First-principles data

LAK on r2SCAN geometries run on amorphous InGaZnO4, Ga atom (bonded to 4 O; 2.48 Å from the defect) at interstitial H (charge -1; as a hydroxyl; nearest metals Ga at 2.5 Å, Ga at 2.7 Å, In at 2.7 Å, Zn at 2.7 Å and Ga at 2.8 Å) (remark: such values missed their lab check; a learned potential made the glass; it may ionize in a larger cell; metals trap two of the electrons, and in HSE06 such forms are almost never as stable as charge +1; includes a lasting rearrangement of the glass) finished: ⁷¹Ga QCC (C_Q) = 18.6 MHz